ωB97X-D3(BJ) run on gaseous Rh(PF3)3⁻, singlet, anion of: tris(trifluorophosphine)rhodium finished: Rh-P distance (center to ligand) = 2.142 Å, P-Rh-P angle = 115 degrees
transition-state theory on HSE06-D3(BJ)//r²SCAN+rVV10 with a ωB97M-V cluster correction run on Si0.5Ge0.5(001)-(2×1) with H background coverage around the reaction site, fully strained to Si (−2.0%), reaction SiH2Cl2(g) → SiH2Cl* + Cl* (dissociative adsorption) at the two atoms of one dimer (bare Ge and bare Ge), 2.36 nm² cell (remark: r2SCAN+rVV10 missed its lab check on barriers; one random arrangement of the alloy) finished: log10 of the rate of crossing the barrier in s⁻¹ (from the gas at 1 Torr, per free site, 400 °C) = 0.8, log10 of the rate of crossing the barrier in s⁻¹ (from the gas at 1 Torr, per free site, 600 °C) = 1.0, log10 of the rate of crossing the barrier in s⁻¹ (from the gas at 1 Torr, per free site, 800 °C) = 1.2, log10 of the rate of crossing the barrier in s⁻¹ (from the gas at 1 Torr, per free site, 1000 °C) = 1.3, log10 of the rate constant of crossing the barrier in s⁻¹ (from the adsorbed state, 400 °C) = 7.7, log10 of the rate constant of crossing the barrier in s⁻¹ (from the adsorbed state, 600 °C) = 8.6
HSE06+rVV10 on r²SCAN+rVV10 geometries run on individual Au atom on free-standing graphene with a pore-6 defect (six atoms of one ring removed), its 6 edge atoms each decorated with a single F (remark: the same calculation in r2SCAN+rVV10 missed its lab check; a lower state that displaces an atom of the sheet isn't counted) finished: binding energy (at its deepest site, against the free atom, positive if bound) = 0.26 eV, energy relative to an adatom on the pristine sheet (at its deepest site) = 0.04 eV
r²SCAN ΔSCF run on cubic In2O3, gold-on-indium substitution (AuIn), charge +2, on the In site with 6 O at 2.18 Å, atom: Au with 6 O at 2.03 Å, part of the defect (remark: such values missed their lab check, which had only other elements; the frozen core may make Au's shifts too large; less sure, as charge may have moved towards the hole) finished: core-level Au 4f binding-energy shift (relative to Au on In's site at charge 0) = 2.84 eV, final-state (screening) part of the Au 4f shift (relative to Au on In's site at charge 0) = -0.84 eV
PBEsol on r²SCAN+rVV10 geometries run on a free-standing (111) film of 5 cation layers cut from non-polar orthorhombic (Pbcn) HfO2, indexed on a 4.9 × 5.7 × 5.2 Å cell, with 2 × (O replaced by NH) on each face per 48 Å² cell (remark: not checked against measurements; it may have no barrier to the lower form; only metastable) finished: surface energy (mean of both faces, relative to the crystal and free NH3 and H2O at 0 K) = 2.02 J/m², energy relative to the bulk monoclinic (P21/c) phase and free NH3 and H2O at 0 K = 739.3 meV per cation, energy change from the bare film (per O replaced by NH, taking up NH3 and giving off H2O, negative if favorable) = 0.972 eV
DFT (PBEsol) run on HfO2 with tantalum on 12.5% of its cation sites and charge-compensating vacancies on 3.12% of its cation sites, in the polar orthorhombic Pca2_1 phase, stress-free, one quasi-random Hf27Ta4O64 cell, single domain, axis 1 the long one and 3 along the polarization as counted from fluorite (remark: not checked against measurements) finished: piezoelectric constant e33 = -1.53 C/m², piezoelectric constant e31 = -1.93 C/m², piezoelectric constant e32 = -1.84 C/m², piezoelectric constant e15 = -0.19 C/m², piezoelectric constant e24 = 0.52 C/m²
r²SCAN-D4//ωB97X-D3(BJ) run on ion-pair production in the gas phase (e + RhBr(CO)2 → CO⁺ + RhBr(CO)⁻ + e) (remark: not checked against measurements) finished: thermochemical threshold energy at 0 K = 13.22 eV
harmonic transition-state theory on optB88-vdW//rev-vdW-DF2 run on surface step CH2CH(CH2)O* + O* → CH2CH(CH)O* + OH* on the (111) face of molybdenum (remark: the same calculation in rev-vdW-DF2 missed its lab check on barriers) finished: log10 of the forward rate constant in s⁻¹ (200 °C, per site at unit coverages) = 0.1, log10 of the forward rate constant in s⁻¹ (300 °C, per site at unit coverages) = 2.3, log10 of the forward rate constant in s⁻¹ (400 °C, per site at unit coverages) = 3.9, log10 of the backward rate constant in s⁻¹ (300 °C, per site at unit coverages) = 6.0
HSE06 ΔSCF on r²SCAN geometries run on InGaZnO4 (amorphous, low density, 5.53 g/cm³), O atom (neighbours Ga at 1.88 Å (which has 4 O), Zn at 2.00 Å (4 O), In at 2.15 Å (6 O); 3.93 Å from the defect) at an O vacancy holding two H (charge 0; as two H on metals; the missing O was bonded to 1 Ga and 2 Zn; nearest metals Zn at 1.7 Å, Ga at 2.2 Å, Zn at 2.6 Å, Zn at 3.3 Å and Ga at 3.7 Å) (remark: not checked against measurements; a learned potential made the glass; includes a lasting rearrangement of the glass) finished: core-level O 1s binding-energy shift (relative to its element's mean in the defect-free film) = -0.49 eV
HSE06 hybrid DFT run on HfSiO4 (I41/amd), interstitial B, in the lowest form on its migration path (remark: not checked against measurements) finished: relaxation volume (charge +3, Fermi level at the valence band top) = 5.3 Å³, relaxation volume (charge +3, Fermi level at the conduction band bottom) = 17.2 Å³
LC-ωPBE-D3(BJ)/SMD//B3LYP-D4 run on breaking of the silicon-silicon bond in Si(OH)3-SiH2OH (a molecular model of silicon) by the OH⁻ ion in water, 3 further explicit waters, etchant at 1 mol/L, associative path (remark: this method missed its lab check) finished: Gibbs energy of the product complex relative to the separated reactants (25 °C) = -138.7 kJ/mol
B2GP-PLYP-D3(BJ)//ωB97X-D3(BJ) run on gas-phase dissociative ionization e⁻ + SiBr(OMe)2 → Si(OMe)2 + Br⁺ + 2 e⁻ (remark: not checked against measurements) finished: thermochemical threshold energy at 0 K = 13.73 eV
r²SCAN+rVV10 run on Al(iBu)3 adsorbed on α-cristobalite SiO2(101) with 4.9 single silanols per nm², coverage 0.61 per nm², intact (remark: this method missed its lab check) finished: adsorption energy (negative if bound) = -1.45 eV
CCSD(T)//PBE0-D3(BJ) run on gas-phase reaction Mo(N(CH3)2)4 → Mo(N(CH3)2)3 + N(CH3)2 (remark: not checked against measurements) finished: reaction enthalpy at 298 K = 302.1 kJ/mol
a collision-limit estimate on ωB97M-V//PBE0-D3(BJ) run on gas-phase reaction Ru(EtCp)Me(CO)2 → Ru(EtCp)(CO)2 + Me (remark: not checked against measurements) finished: log10 of an upper bound on the high-pressure rate constant in s⁻¹ (200 °C) = -6.9, log10 of an upper bound on the high-pressure rate constant in s⁻¹ (300 °C) = -2.5, log10 of an upper bound on the high-pressure rate constant in s⁻¹ (400 °C) = 0.7
ωB97M-V/SMD//B3LYP-D4 run on first intermediate in the aqueous cleavage of the Si-O bond of SiF3-OB(OH)2 (a cluster model of borosilicate glass) by HF2⁻, 3 further explicit waters, etchant at 1 mol/L, associative path; at this point: adduct finished: Si-O Wiberg bond order (bond to the leaving group) = 0.66, intrinsic atomic orbital charge on the central Si = 2.06 e, intrinsic atomic orbital charge on the leaving O = -0.88 e
PBE0-D3(BJ)//ωB97X-D3(BJ) run on gas-phase dissociative electron attachment e⁻ + SiMe3(vinyl) → SiMe3 + C2H3⁻ (remark: not checked against measurements) finished: thermochemical threshold energy at 0 K = 3.59 eV
RPBE//rev-vdW-DF2 run on reaction Ti(CH3)2Cp2(g) + Si2Cl6(g) + 7 H2(g) → TiSi2(s) + 6 C2H4(g) + 6 HCl(g) (remark: this method missed its lab check, putting depositions too far uphill) finished: electronic reaction energy = 3.67 eV, reaction free energy with each gas at 1 bar (200 °C) = 1.20 eV, reaction free energy with each gas at 1 bar (300 °C) = 0.59 eV, reaction free energy with each gas at 1 bar (400 °C) = 0.02 eV
r2SCAN meta-GGA run on amorphous multicomponent oxide with In, Ga and Zn cations in a mole ratio of 1:3:6, O atom (bonded to 1 Ga and 2 Zn; 2.86 Å from the defect) at an O vacancy holding one H (charge +1; as H on metal; the missing O was bonded to 1 In and 2 Zn; nearest metals Zn at 1.9 Å, In at 2.1 Å, Zn at 2.4 Å, Zn at 3.0 Å and Zn at 3.0 Å) (remark: not checked against measurements; a learned potential made the glass; without the cell's charged background, about 0.2 eV higher per unit of positive charge; with the core hole its sign may differ) finished: initial-state O 1s binding-energy shift (relative to its element's mean in the defect-free film) = -0.19 eV, initial-state O 1s binding-energy shift (relative to the same atom without the defect) = 0.16 eV
LAK on r²SCAN+rVV10 geometries run on 2H-phase MoSe2 (P63/mmc) with 12.5% substitution of V for Mo (dopant density 2.0×10²¹ cm⁻³), bulk layered crystal, periodic array of neutral dopants, at the undoped r2SCAN+rVV10 lattice, no spin-orbit coupling (remark: not checked against measurements) finished: mean energy of the majority-spin V d level in the conduction band (above the valence band edge) = 1.48 eV, bottom of the majority-spin V d level in the conduction band (above the valence band edge) = 0.900 eV, top of the majority-spin V d level in the conduction band (above the valence band edge) = 2.51 eV, filling of the majority-spin V d level in the conduction band = 0.0 %, share on V of the majority-spin V d level in the conduction band = 39 %
r2SCAN meta-GGA run on interstitial O in amorphous In-Ga-Zn-O with an In:Ga:Zn atomic ratio of 2:1:2, at a site where it rests at charge 0 as a peroxide ion, with O bonded to Zn at 2.00 Å, In at 2.14 Å, and O bonded to Zn at 1.93 Å, In at 2.27 Å (remark: a learned potential made the glass; not checked against measurements, and a related check on crystals missed; a single hole may be bound too weakly; one site in one model) finished: transition level below conduction band (0/-1) = -0.04 eV, transition level below conduction band (-1/-2) = 0.49 eV, transition level above valence band (0/-1) = 1.24 eV, transition level above valence band (-1/-2) = 0.72 eV
DD-PBE0 on r²SCAN geometries run on additional Al atom in BPSG containing three B and two P atoms for every 14 Si atoms, charge +3, Fermi level at mid-gap, mean over cells' lowest sites (remark: not checked against measurements; the glass is a bond-switching model) finished: solution energy (against a free Al atom) = -2.74 eV
ωB97X-D3(BJ) run on gaseous Ru(MeCp)H⁻, doublet, anion of: hydrido(methylcyclopentadienyl)ruthenium (remark: a ground state's spin is unsure) finished: Hirshfeld charge on the Ru atom = -0.02 e, Hirshfeld charge on the methylcyclopentadienyl ligand = -0.71 e, Hirshfeld charge on the lone H on the central Ru = -0.27 e, Hirshfeld spin population on the Ru atom = 0.88, Hirshfeld spin population on the methylcyclopentadienyl ligand = 0.10, Hirshfeld spin population on the lone H on the central Ru = 0.02
rev-vdW-DF2 run on CH3NH(ads) → CH2NH(ads) + H(ads) on the Ir(111) surface finished: C-H distance in the transition state (breaking bond) = 1.44 Å, magnitude of the transition state's imaginary frequency (rigid slab) = 717 cm-1, net Bader charge on the adsorbate in the transition state = -0.15 e, zero-point correction to the forward barrier = -0.13 eV
B3LYP-D4/C-PCM run on first-formed intermediate in the aqueous reaction of H3PO4 with the Sc2O3 model cluster Sc(OH)F(H2O)-OSc(OH)2(H2O) that cleaves the scandium–oxygen bond, 3 further explicit waters, etchant at 1 mol/L, a path on which the metal first binds the new group; at this point: with the bond whole and a new group other than water on the metal finished: Sc-O distance (bond to the leaving group) = 2.138 Å
transition-state theory on rev-vdW-DF2//r²SCAN+rVV10 run on pristine Ru(0001), reaction Hf(NMe2)4 → Hf(NMe2)3* + NMe2* (Hf(NMe2)4 = tetrakis(dimethylamido)hafnium) at a full inhibitor layer of hexamethyldisilazane (bound by SiMe3(NHSiMe3) → Si2C6H18N* + ½ H2; 1.9 per nm²), 1.57 nm² cell, gas at 10 Pa (remark: not checked against measurements; an unconfirmed saddle; the inhibitors move aside, over an unknown barrier; with estimated vibrations) finished: log10 of the rate constant of the reaction from the adsorbed state in s⁻¹ (250 °C) = -2.9
HSE06 on r²SCAN geometries run on Ga-Zn-O in the amorphous phase (Ga:Zn at. ratio 5:1), O atom (bonded to 3 Ga; 2.96 Å from the defect) at an O vacancy holding two H (charge +2; as one H on metal and a hydroxyl; the missing O was bonded to 3 Ga; nearest metals Ga at 1.8 Å, Ga at 1.9 Å, Ga at 2.2 Å, Ga at 3.4 Å and Ga at 3.7 Å) (remark: such values missed their lab check; a learned potential made the glass) finished: quadrupole coupling C_Q of ¹⁷O = 4.31 MHz
DFT (PBEsol) run on Σ37 (750)[001] symmetric tilt grain boundary in fcc Al (remark: not checked against measurements) finished: work of separation = 1.91 J/m²
ωB97M-V/SMD//B3LYP-D4 run on combined attack by HF(aq) and H3O⁺(aq) on the SiON model cluster Si(OSiH3)2(NH2)-NHSiH3 with rupture of the Si–N bond, 3 further explicit waters, etchant at 1 mol/L, its parts already together, associative path (remark: this method missed its lab check; probably overstates the barrier, as another protonated group would leave first; another path, with a much lower barrier, may be taken instead; ωB97M-V's Si-N barriers are far below those from measured etch rates) finished: gas-phase electronic part of the Gibbs energy barrier at 25 °C = 45.1 kJ/mol, continuum solvation part of the Gibbs energy barrier at 25 °C = 1.6 kJ/mol, zero-point part of the Gibbs energy barrier at 25 °C = -10.0 kJ/mol, thermal enthalpy part of the Gibbs energy barrier at 25 °C = 2.4 kJ/mol, entropic (-TΔS) part of the Gibbs energy barrier at 25 °C = -7.6 kJ/mol
ωB97X-D3(BJ) run on gaseous RhH(CO)2⁺, doublet, cation of: dicarbonylhydridorhodium finished: Rh-H distance = 1.504 Å, Rh-C distance (center to ligand) = 2.004 Å, C-Rh-C angle = 170 degrees, C-Rh-H angle = 85 degrees
r2SCAN meta-GGA run on In-Ga-O in the amorphous phase (In:Ga at. ratio 1:1), O atom (bonded to 1 In and 2 Ga; 1.98 Å from the defect) at an O vacancy (charge +2; the missing O was bonded to 2 In and 1 Ga; nearest metals In at 2.1 Å, In at 2.7 Å, Ga at 3.0 Å, Ga at 3.1 Å and Ga at 3.2 Å) (remark: not checked against measurements; a learned potential made the glass; includes a lasting rearrangement of the glass; without the cell's charged background, about 0.2 eV higher per unit of positive charge; with the core hole its sign may differ) finished: initial-state O 1s binding-energy shift (relative to its element's mean in the defect-free film) = -0.26 eV, initial-state O 1s binding-energy shift (relative to the same atom without the defect) = -0.05 eV
transition-state theory on rev-vdW-DF2//r²SCAN+rVV10 run on otherwise clean Si(001)-2×1, with one C atom in the nearest like top site that isn't bonded to the site, reaction H* + H* → H2(g) (recombinative desorption) at the two atoms of one dimer (Si-H and Si-H), 2.36 nm² cell (remark: r2SCAN+rVV10 missed its lab check on barriers) finished: log10 of the rate constant of crossing the barrier in s⁻¹ (400 °C) = -3.3, log10 of the rate constant of crossing the barrier in s⁻¹ (600 °C) = 0.6, log10 of the rate constant of crossing the barrier in s⁻¹ (800 °C) = 3.0, log10 of the rate constant of crossing the barrier in s⁻¹ (1000 °C) = 4.7